DFT results

Formula & Symmetry & Method & Remark & top zone-centre optical mode [cm-1] \\
\hline
GaInSiGeO7 & P1, No. 1 & MACE-MPA-0 (machine-learned potential) & without LO-TO splitting & 1001 \\
Pb2Bi & P6/mmm, No. 191 & r2SCAN & without LO-TO splitting & 74 \\